Calculated properties

Compound	Space group	Case	experiment	Theory	Remark	Result
Cu₅Pd₂Rh(100) surface	No. 139	7.6 Å slab	-	r2SCAN meta-GGA	-	average nearest-neighbor distance ⟨d_NN⟩ 2.506 angstrom; slab thickness between the outermost nuclei 5.888 angstrom; minimum distance between any two atoms 2.457 angstrom
AlCo₂Si	-	(110)-cut slab, approximately 8 Å thick, indexed in the ordered unit cell, with In on the outermost Al sites	-	HISS	-	net magnetic moment μ 0.51 Bohr magnetons per atom
YCaCu₂NaS₄	No. 111	-	-	DFT (PBEsol)	-	average electron effective mass 0.33 m_e
Mn₂CrC(110) surface	No. 63	7.6 Å slab	-	r2SCAN meta-GGA	doubtful	γ_surf 1.45 J/m²
AlB2-type MgB2	P6/mmm	Bi substituting for Mg, 4.17% Bi	-	HSE06 hybrid DFT	-	density of states N(E) averaged over approximately E_F ± 0.4 eV 0.179 states/eV per atom
CaPdAlSi2	I-4m2	neutral Si vacancy, 45-atom cell	-	HSE06 hybrid DFT	-	density of states N(E) averaged over approximately E_F ± 0.4 eV 0.202 states/eV per atom
Ba₃Fe₃Si₂NbO₁₄	No. 150	gallium substituting for silicon (Ga_Si), substitution level 1/4	-	HISS	not the ground state	theoretical widest gap in the density of states around E_F 3.604 eV; theoretical HOMO-LUMO gap 0.170 eV; net spin magnetic moment per cell 29 Bohr magnetons; maximum local spin moment 4.062 Bohr magnetons
Rh₂NbCa	-	(110)-cut slab, with a thickness of about 9 Å, orientation given in the ordered crystal's own axes	-	HSE06 hybrid DFT	-	work function φ 3.66 eV
rock-salt ZrC	Fm-3m	S substituting for C, 1 in 16	-	HSE06 hybrid DFT	doubtful	substitution energy E_sub -1.62 eV
Hg₁₉Cs₅	No. 87	-	-	DFT (PBEsol)	-	density of states N(E) averaged over approximately E_F ± 0.4 eV 0.410 states/eV per atom
La₄GePTe₂	No. 10	-	-	r2SCAN meta-GGA	-	lattice constant a 7.690 angstrom; b lattice parameter 4.445 angstrom; unit cell dimension c 7.899 angstrom
C49-titanium disilicide	-	-	TiSi2 (orthorhombic, Fddd): formation enthalpy = -42.9 kcal/mol	DFT (PBEsol)	-	E_form -0.67 eV/atom
HfGe₂Si₃N₈	No. 166	tin substituting for silicon (Sn_Si), substitution level 1/6	-	MACE-MPA-0 (machine-learned potential)	-	substitution energy E_sub 3.27 eV
Al₃NiY(001) surface	No. 62	15.8 Å slab	-	HSEsol	-	work function φ 3.00 eV
In₈Au(100) surface	No. 139	4.9 Å slab	-	r2SCAN meta-GGA	doubtful	density of states N(E) averaged over approximately E_F ± 0.2 eV 0.708 states/eV per atom
Pd₃NaGe₂	No. 74	gold substituting for palladium (Au_Pd) (site 2 of 2), substitution level 1/18	-	DFT (PBEsol)	-	substitution energy E_sub 0.85 eV
CoLa₂MgC	No. 123	phosphorus substituting for carbon (P_C), substitution level 1/6	-	HSE06 hybrid DFT	-	density of states N(E) averaged over approximately E_F ± 0.4 eV 0.541 states/eV per atom
chalcopyrite copper indium selenide	No. 122	sulfur substituting for selenium (S_Se), substitution level 1/16	-	r2SCAN+D3(BJ)	doubtful: it includes the strain energy of another functional's geometry	substitution energy E_sub -0.28 eV
Sn₂PdAg₃Zr₂	No. 224	-	-	mBEEF	-	volume per atom 18.8 A^3/atom
BaSr2Ag12	Fmmm	-	-	DFT (PBEsol)	-	E_form -0.10 eV/atom
Bi₃SbS₆(110) surface	No. 36	8.5 Å slab	-	r2SCAN meta-GGA	-	VBM depth below vacuum 5.39 eV
η2-CuAl	-	palladium substituting for copper (Pd_Cu) (site 2 of 3), substitution level 1/15	-	v2-sregTM	-	density of states N(E) averaged over approximately E_F ± 0.4 eV 0.203 states/eV per atom
Ga₂Au₈Sc	No. 12	-	-	HSE06 hybrid DFT	-	theoretical band gap 0.00 eV
MgLaCuGa2	I-4m2	Cd substituting for Mg, 1 in 5	-	r2SCAN meta-GGA	-	lattice constant a 4.323 angstrom; unit cell dimension c 10.94 angstrom; mean dopant-site bond length (CN = 4) 2.623 angstrom; volume change per atom -0.015 %